| Crystal | Symmetry | Method | Result |
|---|---|---|---|
| triclinic Fe4Ni5Rh4 | P-1 | PBEsol | unit cell dimension a 3.637 angstrom; unit-cell edge length b 6.746 angstrom; lattice parameter c 6.746 angstrom |
| rhombohedral NTi3Zn | R-3m | PET-MAD-S 1.6 (machine-learned potential) | cell volume per atom 14 Å³/atom |